First-principles data

DFT (PBE) run on Σ5(210) grain boundary in copper with co-segregated boron and tantalum finished: E_seg = -1.62 eV per solute, embrittling potency of the solute = -0.654 eV per solute, weakest-bound solute segregation energy = -1.92 eV, grain boundary expansion = 0.945 Å
DFT (PBE) run on N-segregated Σ5(210) grain boundary in Ta (two solute atoms) finished: E_seg = -0.459 eV per solute, embrittling potency of the solute = -0.407 eV per solute, weakest-bound solute segregation energy = -0.397 eV
DFT (PBE) run on Σ5(310) Rh boundary containing Y solute finished: E_seg = -2.34 eV per solute, weakest-bound solute segregation energy = -2.34 eV, grain boundary expansion = 1.21 Å
PBE run on Ru Σ7(213̄0) GB + B + Y finished: E_seg = -2.44 eV per solute, grain boundary expansion = 1.14 Å
PBE run on Σ5(210) Fe boundary containing P solute finished: E_seg = -1.00 eV per solute, embrittling potency of the solute = 0.142 eV per solute, weakest-bound solute segregation energy = -1.00 eV, grain boundary expansion = 0.838 Å
spin-polarised PBE run on Σ5(210) Fe boundary containing B solute finished: E_seg = -2.72 eV per solute, embrittling potency of the solute = -1.13 eV per solute, weakest-bound solute segregation energy = -2.72 eV, grain boundary expansion = 0.525 Å
PBE run on Σ5(310) Cu boundary containing Y solute finished: E_seg = -2.04 eV per solute, embrittling potency of the solute = -0.662 eV per solute, weakest-bound solute segregation energy = -2.04 eV, grain boundary expansion = 1.37 Å
PBE run on Σ5(310) Cu boundary containing Nb solute finished: E_seg = -1.22 eV per solute, embrittling potency of the solute = -0.954 eV per solute, weakest-bound solute segregation energy = -1.22 eV, grain boundary expansion = 0.983 Å
PBE run on V Σ3(111) with N finished: E_seg = -0.396 eV per solute, embrittling potency of the solute = -0.698 eV per solute, weakest-bound solute segregation energy = -0.396 eV, grain boundary expansion = 0.215 Å
PBE run on Σ5(210) Ta boundary containing Si solute finished: E_seg = -2.03 eV per solute, embrittling potency of the solute = -0.513 eV per solute, weakest-bound solute segregation energy = -2.03 eV, grain boundary expansion = 0.632 Å
spin-polarised PBE run on Fe Σ3(111) GB + Hf + W finished: E_seg = -0.959 eV per solute, weakest-bound solute segregation energy = -0.745 eV, grain boundary expansion = 1.47 Å